Task: estimate the PET-OMat-S (machine-learned potential) result for Pb2 S2 Se1 Sn2 Te1 [C2/m] (remark: doubtful: the cell and its end members may not have kept one structure).
Answer: energy of mixing from PbSnSSe and PbSnSTe in the R-3m structure 8.137 meV/atom

Q: What does r2SCAN give for Pb4 S4 Se1 Sn4 Te3 [Cm] (remark: doubtful: the cell and its end members may not have kept one structure)?
A: The energy of mixing from PbSnSSe and PbSnSTe in the R-3m structure is -1.069 meV/atom.